First-principles data

| Compound | Space group | Case | Method | Remark | Result |
|---|---|---|---|---|---|
| a bilayer of HfSSe (Se-Hf-S from the bottom) on HfSSe (S-Hf-Se from the bottom) in AbC AbC stacking | - | sites lettered from the bottom, anions in capitals | LDA | not checked against measurements | calculated VBM–CBM gap 0.42 eV |
| uncoated GaN(101̄0) substrate | - | ordered monolayer of the carboxylic acid C12H25NO2 (R-COOH → RCOO* + H*, R = 11-aminoundecyl, H* on a surface anion), 2.43 molecules per nm², 2 per cell | optB88-vdW on rev-vdW-DF2 geometries | this kind of calculation missed its lab check; such changes were mostly too negative | work function change upon coating (vacuum level shift, no band bending) -1.24 eV |
| aqueous Si(OH)₂F-OSi(OH)₃ + HF₂⁻ reaction (Si–O cleavage, SiO₂ cluster model) | - | 1 further explicit water, etchant at 1 mol/L, associative path | B3LYP-D4/C-PCM | this method missed its lab check; with so few waters the barrier may be far off | rise in G at 25 °C evaluated between the same two points as the ωB97M-V barrier 58.1 kJ mol⁻¹ |
| reactant complex of the gas-phase protolysis Hf(N(CH3)2)4 + (CH3)2NNH2 → Hf(CH3N(CH3)NH)(N(CH3)2)3 + HN(CH3)2 | - | singlet | ωB97X-D3(BJ) | - | H-N bond distance (bond that forms during the reaction) 2.67 Å; Mayer bond order of the H–N bond formed in the reaction 0.00 |
| zinc-blende Si₀.₅Ge₀.₅ | - | P_Ge-V_Ge pair, an ordered alloy, net spin 1 μB at charge 0 and 0 μB at charge -1 | DD-r2SCAN | the same atoms are lower as another defect; it has rearranged away from the named sites; a lower electronic state was found; such values missed their lab check | energy released on relaxing charge state -1 from the equilibrium geometry of charge state 0 to its own 0.21 eV |
| Al₂O₃/cation-terminated In₀.₅Ga₀.₅As(001) | - | O atom (bonded to 3 Al at 1.77 to 1.80 Å; 2.2 Å from the defect's centre; 2.7 Å into the amorphous Al2O3 from the interface) at an O vacancy (charge +2; 1.7 Å into the amorphous Al2O3 from the interface) in a stack | r2SCAN ΔSCF on HSE06 geometries | atoms' shifts narrowly missed their lab check; one small model of the interface; the alloy is an ordered stand-in | O 1s core-electron binding energy shift (ΔCEBE), zeroed at the interior average of the amorphous Al₂O₃ film without the defect 1.30 eV |
| ordered Ga₀.₇₅Al₀.₂₅P | P4̄3m, No. 215 | Cr_Ga defect, an ordered alloy | r2SCAN with HSE06 band edges | less sure for a partly filled d or f shell; this method missed its lab check | ε(+/0) − Ev 0.70 eV; Ec − ε(+/0) 1.59 eV; ε(0/−) − Ev 1.21 eV; Ec − ε(0/−) 1.08 eV; ε(−/2−) − Ev 1.96 eV; Ec − ε(−/2−) 0.33 eV |
| Ti₂N (dititanium nitride) | P4₂/mnm, No. 136 | Pd_N defect | RPBE on r2SCAN geometries | not checked against measurements | heat of solution of palladium (references: bulk Pd, N₂) 6.43 eV |
| AlN (aluminum nitride) | - | Li_Al-Hᵢ pair, charge +1, spin 1, about Cs symmetry, nucleus: Li with 4 N at 1.90 to 2.16 Å, 1 H at 1.91 Å and 3 Al at 2.50 to 2.54 Å, part of the defect, 2.03 Å from the atom with the most spin | HSE06 | the ground state is unsure | a_iso(⁷Li) 12.3 MHz; axial component b of the ⁷Li hyperfine tensor (A∥ = A_iso + 2b) 2.45 MHz; ⁷Li quadrupolar coupling constant CQ 0.28 MHz; asymmetry of the EFG tensor 0.65; Voronoi atomic spin population ρ 0.085 electrons; integrated s spin density inside the atomic PAW sphere 0.002 electrons |
| amorphous In-Ga oxide (In:Ga = 1:5) | - | Ga atom (bonded to 4 O; to 5 O without the defect; 2.16 Å from the defect) at an O vacancy with two H 4.0 and 5.8 Å away (charge +2; as one H on metal and a hydroxyl; the missing O was bonded to 3 Ga; the metals nearest to the vacant site are Ga at 2.1 Å, Ga at 2.2 Å, Ga at 2.6 Å, Ga at 2.8 Å and Ga at 3.0 Å) | r2SCAN | not checked against measurements; a learned potential made the glass; includes a lasting rearrangement of the glass; without the cell's charged background, about 0.2 eV higher per unit of positive charge; with the core hole its sign may differ | initial-state contribution to the Ga 1s binding energy shift from the average over Ga atoms in the defect-free film 0.51 eV; initial-state gallium 1s core-electron binding energy minus that of the same atom without the defect 0.10 eV |
| a single Ti adatom at an A step (with a square microfacet) of Hf(0001) | - | - | transition-state theory on PBEsol | the same calculation in r2SCAN+rVV10 missed its lab check on barriers; the prefactor is assumed, and may be tenfold off | per-path rate constant for interlayer exchange down the step at 25 °C 24 s⁻¹; per-path rate constant for interlayer exchange down the step at 100 °C 3600 s⁻¹; per-path rate constant for interlayer exchange down the step at 250 °C 1.1e+06 s⁻¹; per-path rate constant for interlayer exchange down the step at 400 °C 2.7e+07 s⁻¹ |
| zinc-blende GaAs | F-43m | interstitial Ir, charge +2, spin 1/2, about Cs symmetry, nucleus: As with 1 Ir at 2.42 Å and 3 Ga at 2.47 to 2.51 Å, 2.42 Å from the atom with the most spin, mean of 2 alike | r2SCAN on HSE06 geometries | rough, as it's sensitive to the k-mesh; the isotropic part lacks core polarization; in a test radical the isotropic part was over 25% off the all-electron value | ⁷⁵As isotropic hyperfine coupling constant a_iso 11.9 MHz; b(⁷⁵As) (anisotropic hf term, A∥ = a + 2b) 14.5 MHz |